Computed values

Formula & Case & Functional & Remark & Result \\
\hline
non-crystalline In–Ga–Zn oxide with [In]:[Ga]:[Zn] = 1:4:1 & O atom (of a hydroxyl; neighbours Ga at 1.91 Å (which has 5 O), In at 2.22 Å (5 O), Ga at 2.30 Å (5 O); H at 1.022 Å; 1.02 Å from the defect) at interstitial H (charge +1; as a hydroxyl; nearest metals Ga at 2.3 Å, In at 2.5 Å, In at 2.5 Å, Ga at 2.6 Å and Ga at 2.8 Å), 1 eV smearing, energy calibration from the experimental ZnO peak position & r²SCAN with half a core hole & such values missed their lab check; a learned potential made the glass & rising-edge energy at 0.25 Mb in the O K-edge absorption spectrum 533.69 eV; O K-edge XAS centroid (528–548 eV) 540.25 eV; oxygen K-edge absorption peak energy (1st of 2 peaks) 535.2 eV; energy of the 2nd of 2 peaks in the O K-edge XANES 541.0 eV \\
amorphous In-Ga mixed oxide with a molar In-to-Ga ratio of 2:1 & O atom (neighbours Ga at 1.85 Å (which has 4 O), In at 2.07 Å (6 O), In at 2.18 Å (6 O), In at 2.39 Å (6 O)), defect-free quenched configuration #7, spectral broadening 1 eV, measured ZnO peak used as the energy calibration standard & LAK with a full core hole on r²SCAN geometries & such values missed their lab check; a learned potential made the glass & rising-edge energy at 0.25 Mb in the O K-edge absorption spectrum 532.38 eV; O K-edge XAS centroid (528–548 eV) 538.76 eV; oxygen K-edge absorption peak energy (1st of 3 peaks) 534.2 eV; energy of the 2nd of 3 peaks in the O K-edge XANES 539.0 eV; O K-edge XANES peak position (peak 3 of 3) 546.6 eV \\
melt-quenched amorphous InGaZnO4 (quench rate 270 K/ps) & O atom (neighbours Ga at 1.84 Å (which has 4 O), Zn at 1.94 Å (4 O), Zn at 1.97 Å (4 O), In at 2.52 Å (6 O)), defect-free quenched configuration #5, spectral broadening 1 eV, measured ZnO peak used as the energy calibration standard & r²SCAN with half a core hole & such values missed their lab check; a learned potential made the glass & rising-edge energy at 0.25 Mb in the O K-edge absorption spectrum 532.67 eV; O K-edge XAS centroid (528–548 eV) 538.68 eV; oxygen K-edge absorption peak energy (1st of 3 peaks) 535.3 eV; energy of the 2nd of 3 peaks in the O K-edge XANES 538.2 eV; O K-edge XANES peak position (peak 3 of 3) 544.8 eV \\
amorphous Ga-Zn oxide (Ga:Zn = 1:2) & O atom (neighbours Ga at 1.83 Å (which has 4 O), Zn at 1.92 Å (4 O), Zn at 1.98 Å (5 O), Zn at 2.47 Å (5 O)), defect-free, quenched sample 4, 1 eV broadening, energy scale calibrated to ZnO's measured peak & r²SCAN with a full core hole & such values missed their lab check; a learned potential made the glass & rising-edge energy at 0.25 Mb in the O K-edge absorption spectrum 532.40 eV; O K-edge XAS centroid (528–548 eV) 538.74 eV; oxygen K-edge absorption peak energy (1st of 3 peaks) 535.4 eV; energy of the 2nd of 3 peaks in the O K-edge XANES 537.5 eV; O K-edge XANES peak position (peak 3 of 3) 544.8 eV \\
amorphous In-Ga mixed oxide with a molar In-to-Ga ratio of 1:5 & O atom (neighbours Ga at 1.84 Å (which has 4 O), Ga at 1.90 Å (5 O), In at 2.15 Å (5 O)), defect-free quenched configuration #8, spectral broadening 1 eV, measured ZnO peak used as the energy calibration standard & LAK with a full core hole on r²SCAN geometries & such values missed their lab check; a learned potential made the glass & rising-edge energy at 0.25 Mb in the O K-edge absorption spectrum 532.04 eV; O K-edge XAS centroid (528–548 eV) 539.08 eV; oxygen K-edge absorption peak energy (1st of 4 peaks) 534.1 eV; energy of the 2nd of 4 peaks in the O K-edge XANES 536.9 eV; O K-edge XANES peak position (peak 3 of 4) 540.9 eV; X-ray absorption peak energy Ep (O K edge, 4th of 4 peaks) 544.4 eV \\
Ga2O3 with an amorphous structure & O atom (neighbours Ga at 1.83 Å (which has 4 O), Ga at 1.86 Å (4 O), Ga at 1.92 Å (5 O)), defect-free quenched configuration #5, spectral broadening 1 eV, measured ZnO peak used as the energy calibration standard & r²SCAN with a full core hole & such values missed their lab check; a learned potential made the glass & rising-edge energy at 0.25 Mb in the O K-edge absorption spectrum 533.29 eV; O K-edge XAS centroid (528–548 eV) 538.79 eV; oxygen K-edge absorption peak energy (1st of 2 peaks) 535.7 eV; energy of the 2nd of 2 peaks in the O K-edge XANES 537.8 eV \\
amorphous In-Zn mixed oxide with a molar In-to-Zn ratio of 1:2 & O atom (neighbours Zn at 1.83 Å (which has 3 O), Zn at 2.07 Å (4 O), Zn at 2.08 Å (4 O), Zn at 2.09 Å (4 O); 2.38 Å from the defect) at an O vacancy (charge +2; the missing O was bonded to 1 In and 3 Zn; nearest metals Zn at 2.1 Å, Zn at 2.3 Å, In at 2.6 Å, Zn at 2.9 Å and Zn at 2.9 Å), 1 eV smearing, energy calibration from the experimental ZnO peak position & LAK with a full core hole on r²SCAN geometries & such values missed their lab check; a learned potential made the glass & rising-edge energy at 0.25 Mb in the O K-edge absorption spectrum 531.31 eV; O K-edge XAS centroid (528–548 eV) 538.34 eV; oxygen K-edge absorption peak energy (1st of 4 peaks) 533.2 eV; energy of the 2nd of 4 peaks in the O K-edge XANES 534.7 eV; O K-edge XANES peak position (peak 3 of 4) 537.9 eV; X-ray absorption peak energy Ep (O K edge, 4th of 4 peaks) 543.7 eV \\
amorphous In-Zn mixed oxide with a molar In-to-Zn ratio of 5:1 & O atom (neighbours In at 2.14 Å (which has 6 O), In at 2.16 Å (6 O), In at 2.17 Å (5 O), In at 2.21 Å (5 O); 3.04 Å from the defect) at an O vacancy (charge 0; the missing O was bonded to 3 In; nearest metals In at 2.3 Å, In at 2.3 Å, In at 2.4 Å, In at 2.8 Å and In at 3.2 Å), 1 eV smearing, energy calibration from the experimental ZnO peak position & r²SCAN with a full core hole & such values missed their lab check; a learned potential made the glass & rising-edge energy at 0.25 Mb in the O K-edge absorption spectrum 531.52 eV; O K-edge XAS centroid (528–548 eV) 538.54 eV; oxygen K-edge absorption peak energy (1st of 3 peaks) 533.6 eV; energy of the 2nd of 3 peaks in the O K-edge XANES 537.7 eV; O K-edge XANES peak position (peak 3 of 3) 540.4 eV \\